According to DFT-PBEsol, NbPO5 (P4/nmm) has a computed max. energy gap near EF of 3.270 eV and a computed energy separation between the highest filled and lowest empty states of 3.270 eV.
According to HSEsol, the neutral O vacancy (next to 1 Ti and 2 Zr) in HfTiZr2O8 (C222, No. 21) (36-atom host supercell) has a computed max. energy gap near EF of 3.107 eV and a computed energy separation between the highest filled and lowest empty states of 1.468 eV.
According to PBE+D3(BJ), a Hg substitutional on Ga in CuPt-ordered GaAlAs2 (substitution level 1/7) has a computed max. energy gap near EF of 0.774 eV and a computed energy separation between the highest filled and lowest empty states of 0.000 eV.
At the DFT-PBE level, Sr2ZrTiO6 (I4/m, No. 87) shows a computed max. energy gap near EF of 2.623 eV and a computed energy separation between the highest filled and lowest empty states of 2.623 eV.
At the DFT-PBE level, an Au substitutional on Zn in MgZnO2 (R-3m, No. 166) (-1.5% (0001) biaxial strain ({111} of the parent cubic lattice), 25% Au-doped) shows a computed max. energy gap near EF of 0.341 eV and a computed energy separation between the highest filled and lowest empty states of 0.000 eV. In the lab, Mg0.5Zn0.5O (alloy) shows a band gap of 4.5 eV (film, metastable solid solution).
According to DFT (r2SCAN), Hf3ZrO8 (P-42m, No. 111) has a computed max. energy gap near EF of 5.011 eV and a computed energy separation between the highest filled and lowest empty states of 5.011 eV.
At the r²SCANh level, YSc3AlN5 (R3m) shows a computed max. energy gap near EF of 1.075 eV and a computed energy separation between the highest filled and lowest empty states of 1.075 eV.
At the B3LYP level, Bi substituting for Ge (site 2 of 2) in HfZrGe2O8 (I-4) (1 in 4) shows a computed max. energy gap near EF of 2.509 eV, a computed energy separation between the highest filled and lowest empty states of 1.278 eV, a total magnetic moment per cell of 1 Bohr magnetons and a maximum site-projected spin moment of 0.170 Bohr magnetons.
At the AM05 level, Al substituting for Sn in SrSnO3 (R-3) (1 in 6) shows a computed max. energy gap near EF of 2.816 eV and a computed energy separation between the highest filled and lowest empty states of 0.000 eV. In the lab, SrSnO3 (Pnma) shows an optical gap of 3.88 eV (298 K, direct allowed transition, undoped, UV-visible absorption).
At the HSE06+D3(BJ) level, the neutral Al vacancy in zinc blende aluminium arsenide (32-atom host supercell) (remark: doubtful: the moment doesn't fit the electron count, so bands are partly filled on this k-mesh) shows a computed max. energy gap near EF of 1.532 eV, a computed energy separation between the highest filled and lowest empty states of 0.000 eV, a total magnetic moment per cell of 0.750 Bohr magnetons and a maximum site-projected spin moment of 0.082 Bohr magnetons. In the lab, undoped AlAs (F-43m) shows a band gap of 2.16 eV (approximate).
According to HSEsol, CdMgS2 (P3m1, No. 156) has a computed max. energy gap near EF of 2.894 eV and a computed energy separation between the highest filled and lowest empty states of 2.894 eV.
According to DFT-PBE, carborundum (R3m, No. 160) (-1% biaxial strain in the (111) plane) has a computed max. energy gap near EF of 1.307 eV and a computed energy separation between the highest filled and lowest empty states of 1.307 eV. Experimentally, unstrained SiC (6H, P63mc) has a band gap of 2.9 eV (298 K).
At the HSE06@PBE level, GaAl5N6 (P31m, No. 157) shows a computed max. energy gap near EF of 4.947 eV and a computed energy separation between the highest filled and lowest empty states of 4.947 eV.
At the HSEsol level, a P substitutional on O in anatase-type zirconium(IV) oxide (substitution level 1/20) shows a computed max. energy gap near EF of 1.863 eV, a computed energy separation between the highest filled and lowest empty states of 1.863 eV, a total magnetic moment per cell of 1 Bohr magnetons and a maximum site-projected spin moment of 0.396 Bohr magnetons. Measurements on undoped ZrO2 (phase not stated) find a band gap of 6.0 eV (298 K).
According to HSE06@PBE, germanium disulphide (I-42d, No. 122) has a computed max. energy gap near EF of 3.548 eV and a computed energy separation between the highest filled and lowest empty states of 3.548 eV. In experiments on GeS2 (amorphous), the optical gap is 3.2 eV (298 K, approximate).
According to hybrid DFT (HSE06), a neutral Sc-on-Si antisite defect in thortveitite-type scandium pyrosilicate (33-atom host supercell) has a computed max. energy gap near EF of 5.347 eV, a computed energy separation between the highest filled and lowest empty states of 0.959 eV, a total magnetic moment per cell of 1 Bohr magnetons and a maximum site-projected spin moment of 0.450 Bohr magnetons.